Calculated properties

Crystal, Symmetry, System, Functional, Remark, Result
ZnRuPd6, P4/mmm, -, r²SCAN, "doubtful: the run may have ended in a false, metastable or unconverged electronic or spin state", net magnetization 0.00 Bohr magnetons per atom
Ag2Cu3In5, P3m1, on the lattice of Ni2Cu3In5, AM05, -, theoretical band-gap energy 0.00 eV
Cu6SnWS8, F-43m, -, MACE-MPA-0 (machine-learned potential), -, VRH shear modulus G 21.07 GPa; E_VRH 56.03 GPa; C11 74.08 GPa; C12 45.37 GPa; C44 27.24 GPa; Poisson's ratio (Hill) 0.330
Ca4RhGa3, Pmm2, -, MVS, -, mean density of states in a window of roughly ±0.2 eV centred on E_F 0.524 states/eV per atom